{"compound": "Pd2AuAl", "space_group": "P4/mbm", "method": "DFT-r2SCAN", "E_form [eV per atom]": -0.60}
{"compound": "AcNbO4", "space_group": "Pnma", "method": "DFT-HSE06", "E_form [eV per atom]": -3.24}
{"compound": "KFe4B4", "space_group": "P42/n", "method": "DFT-r2SCAN", "E_form [eV per atom]": 0.09}
{"compound": "LaCo12B6", "space_group": "R-3m", "method": "DFT-r2SCAN", "E_form [eV per atom]": -0.24}
{"compound": "LiBiTeSe", "space_group": "R3m", "method": "r2SCAN+rVV10", "E_form [eV per atom]": -0.71}
{"compound": "CsTh2Sb3", "space_group": "P21/m", "method": "r2SCAN+rVV10", "E_form [eV per atom]": -0.88}
{"compound": "Ba3O2Te", "space_group": "Cmcm", "method": "r2SCAN+rVV10", "E_form [eV per atom]": -2.57}
{"compound": "WC-type tantalum arsenide", "method": "DFT-r2SCAN", "E_form [eV per atom]": -0.64}
{"compound": "Ba6Y6RhPd24Zn8", "space_group": "Pm-3m", "method": "DFT-r2SCAN", "E_form [eV per atom]": -0.72}
{"compound": "Mg2PBr", "space_group": "R-3m", "method": "DFT-r2SCAN", "E_form [eV per atom]": -1.08}
{"compound": "FeRuRhGe", "space_group": "F-43m", "method": "DFT-r2SCAN", "E_form [eV per atom]": -0.32}
{"compound": "Mg7Zn3O10", "space_group": "P-6m2", "method": "DFT-HSE06", "E_form [eV per atom]": -2.37}
{"compound": "Ir3Pt2Pb2Sn4", "space_group": "P-3m1", "method": "DFT-r2SCAN", "E_form [eV per atom]": -0.27}
{"compound": "Ba3Sc2N4", "space_group": "C2/c", "method": "DFT-r2SCAN", "E_form [eV per atom]": -1.17}
{"compound": "KZr8Ge8Sb4Te4", "space_group": "Cmmm", "method": "r2SCAN+rVV10", "E_form [eV per atom]": -0.83}
{"compound": "rhodium monoboride (RhB)", "space_group": "P63/mmc", "method": "r2SCAN+rVV10", "E_form [eV per atom]": -0.43}